First-principles data

- a-InGaZnO4 (cooling rate 3 K/ps), O atom (bonded to 1 In and 2 Ga at 1.83 to 2.14 Å), sample 4, generated by quenching, no defect introduced: r2SCAN with semicore states (remark: such values missed their lab check; a learned potential made the glass) ¹⁷O quadrupolar coupling constant C_Q 6.21 MHz
- alpha-quartz SiO2 (P3221, #154), fluorine–phosphorus complex (F_O–P_Si), charge +1, spin 1/2, about C1 symmetry, nucleus: P with 3 O at 1.53 to 1.55 Å, part of the defect and with the most spin: HSE06 (remark: this charge is never the stable one; the isotropic part lacks core polarization) A_iso(³¹P) 2896 MHz, b(³¹P) (A∥ = a + 2b) 184 MHz